Calculated properties

MS2 gives ordered Cs$_{1.5}$Rb$_{1.5}$AuBr$_{2}$ (space group C2/m) (remark: doubtful: it includes the strain energy of another functional's geometry) an alloy formation enthalpy from the Immm parent compounds Rb$_{3}$AuBr$_{2}$ and Cs$_{3}$AuBr$_{2}$ of 4.249 meV per atom.